Calculated properties

compound  space group  system  method  calculated energy band gap [eV]
NpS  Fm-3m  (001) surface, 8.1 Å film  DFT-HSE06  0.00
cobaltous chromate  Cmcm, orthorhombic  (110)-oriented surface, 4.5-Å-thick slab  DFT-HSE06  3.14
lithium hydroselenide  Ama2, orthorhombic  -  DFT (LDA)  2.38
EuF3  Pnma  (100) surface, 9.9 Å film  DFT-PBEsol  0.00